Calculated properties

When the aqueous cleavage of the Si-O bond of Si(CH3)2-O in the ring Si(CH3)2O(SiH2O)3 (a cluster model of a low-k organosilicate) by acid hydrolysis with H3O⁺ (associative pathway, 3 additional explicit waters, etchant concentration 1 mol/L) is calculated with ωB97M-V/C-PCM//B3LYP-D4 (remark: this method missed its lab check; probably too high, as the hydronium must stay beside the bond), the ΔG‡(25 °C, largest rise from reactants or any earlier minimum) is 102.6 kJ mol⁻¹ and the log10 of the pseudo-first-order Eyring rate constant per bond in s⁻¹ at 25 °C and 1 mol/L etchant is -5.2.
When the aqueous cleavage of the Si-O bond of SiH(CH3)2-OSiH3 (a cluster model of a silylated oxide or low-k film) by H3PO4 (3 further explicit waters, etchant at 1 mol/L, direct path with no adduct) is calculated with ωB97M-V/SMD//B3LYP-D4 (remark: this method missed its lab check), the ΔG‡(25 °C, largest rise from reactants or any earlier minimum) is 88.7 kJ mol⁻¹, the log10 of the pseudo-first-order Eyring rate constant per bond in s⁻¹ at 25 °C and 1 mol/L etchant is -2.7 and the dilute-limit log k at 25 °C (k = second-order Eyring rate constant per bond in M⁻¹ s⁻¹) is -2.7.
When hydrolytic cleavage of the indium–oxygen bond of the In2O3 model compound In(OH)F(H2O)-OIn(OH)2(H2O) by H3O⁺ in aqueous acid (3 more waters included explicitly, 1 mol dm⁻³ etchant, proceeds by hydrolysis) is calculated with LC-ωPBE-D3(BJ)/SMD//B3LYP-D4 (remark: this method missed its lab check; the metal has fewer neighbors than in many solids, so may react far more easily than its film; the metal may hold too few waters; ωB97M-V's barriers on metals are below measured ones; forms with a further bridge, which can be much lower, were left out), the ΔG‡(25 °C, largest rise from reactants or any earlier minimum) is 38.7 kJ mol⁻¹ and the log10 of the pseudo-first-order Eyring rate constant per bond in s⁻¹ at 25 °C and 1 mol/L etchant is 6.0.
When Ga–N bond cleavage in GaF2(H2O)-NHGa(OH)2(H2O) (a cluster model of GaN) by OH⁻ in aqueous solution (3 more waters included explicitly, 1 mol dm⁻³ etchant, proceeds by hydrolysis) is calculated with PBE0-D3(BJ)/SMD//B3LYP-D4 (remark: this method missed its lab check; the metal has fewer neighbors than in many solids, so may react far more easily than its film; the metal may hold too few waters; ωB97M-V's barriers on metals are below measured ones; forms with a further bridge, which can be much lower, were left out), the ΔG‡(25 °C, largest rise from reactants or any earlier minimum) is 49.7 kJ mol⁻¹ and the log10 of the pseudo-first-order Eyring rate constant per bond in s⁻¹ at 25 °C and 1 mol/L etchant is 4.1.
When the aqueous cleavage of the Si-O bond of Si(OSiH3)3-OSiH3 (a cluster model of SiO2) by H3PO4 with H3O⁺ (3 further explicit waters, etchant at 1 mol/L, its parts already together, an alternative to the lowest path found, associative path) is calculated with LC-ωPBE-D3(BJ)/SMD//B3LYP-D4 (remark: this method missed its lab check), the ΔG‡(25 °C, largest rise from reactants or any earlier minimum) is 75.9 kJ mol⁻¹.
When Si–Ge bond cleavage in SiF3-Ge(SiH3)3 (a cluster model of SiGe) by OH⁻ in aqueous solution (microsolvated by 3 extra waters, 1 mol/L etchant, associative route, not the most favorable path found) is calculated with PBE0-D3(BJ)/SMD//B3LYP-D4 (remark: this method missed its lab check; rough, as a constrained structure stands in for a saddle; ωB97M-V's barriers for Ge and SiGe are far above those from measured etch rates), the ΔG‡(25 °C, largest rise from reactants or any earlier minimum) is 45.6 kJ mol⁻¹.
We ran LC-ωPBE-D3(BJ)/SMD//B3LYP-D4 on H3O⁺-assisted hydrolysis of Si(OH)3–CH3 (a cluster mimicking low-k organosilica) at the Si–C bond in water (explicit solvation +2 H2O, 1 M etchant, an alternative to the best path found, dissociative) (remark: this method missed its lab check; probably too high, as the hydronium must stay beside the bond) and found that its ΔG‡(25 °C, largest rise from reactants or any earlier minimum) is 171.4 kJ mol⁻¹.
We ran ωB97M-V/C-PCM//B3LYP-D4 on the aqueous cleavage of the Hf-N bond of Hf(NH2)3-NHHf(NH2)3 (a cluster model of a nitrogen-rich nitride of Hf) by OH⁻ (3 more waters included explicitly, 1 mol dm⁻³ etchant, proceeds by hydrolysis) (remark: this method missed its lab check; the metal has fewer neighbors than in many solids, so may react far more easily than its film; the metal may hold too few waters; ωB97M-V's barriers on metals are below measured ones; forms with a further bridge, which can be much lower, were left out) and found that its ΔG‡(25 °C, largest rise from reactants or any earlier minimum) is 95.0 kJ mol⁻¹ and its log10 of the pseudo-first-order Eyring rate constant per bond in s⁻¹ at 25 °C and 1 mol/L etchant is -3.9.